With DFT (PBE), we obtain for substitutional In on the Si site (4-fold site) in rhombohedral GeSi₅N₈ (space group R3̄m) (sublattice concentration 1/20) (remark: doubtful) a substitution energy of 4.70 eV.
Calculations on substitutional In on the Sn site in trigonal ZrSnS₄ (space group P3m1) (sublattice concentration 1/4) with r2SCAN+D3(BJ) yield a unit-cell edge length a of 3.673 angstrom, a unit-cell parameter c of 11.67 angstrom, an average distance from the dopant site to its 6 nearest neighbors of 2.611 angstrom and a per-atom volume change ΔV/V_0 of -1.006 %.
Calculations on the (001) face of rock-salt zinc oxide (t_film = 6.4 Å) with DFT (PBEsol) yield an electron affinity (EA) of 4.43 eV. Experiment gives ZnO (P63mc) an electron affinity of 4.2 eV.
With PBE+D3(BJ), we obtain for rhombohedral AsPI₆ (space group R3) (remark: doubtful) a V/N of 35.2 Å3/atom.
With PET-OMat-S (machine-learned potential), we obtain for monoclinic Ta₂NbAl₉ (space group C2/m) a Voigt–Reuss–Hill shear modulus of 90.40 GPa and a Young's modulus (Voigt–Reuss–Hill average) of 219.6 GPa.
Calculations on the (010) surface of Nb2AsP (space group Pc) (19.1 Å film) with r2SCAN+D3(BJ)-ATM yield an electron affinity (EA) of 4.00 eV.
With DFT (PBE), we obtain for w-boron nitride a unit-cell edge length a of 2.554 angstrom and a unit-cell parameter c of 4.224 angstrom. Measurements on it find a = 2.56, c = 4.23 Å (wurtzite).
Calculations on the (0001) face of hexagonal LiMg₂ (space group P6₃/mmc) (t_film = 15.1 Å) with PBE+D3(BJ) yield a WF of 3.88 eV.